Computed values

We ran HSE on As41Sb18Te27.5Se13.5 glass (remark: a learned potential made the glass) and found that its computed gap without tail states is 1.41 eV.
When Ge9Si9S46.7Te35.3 glass is calculated with HSE (remark: a learned potential made the glass), the computed gap without tail states is 1.95 eV.
We ran HSE on amorphous As27Si11Ge5Te46.7Se10.3 (remark: a learned potential made the glass) and found that its computed gap without tail states is 1.61 eV.
When Ge22Sb6Te72 glass is calculated with HSE (remark: a learned potential made the glass), the computed gap without tail states is 1.20 eV.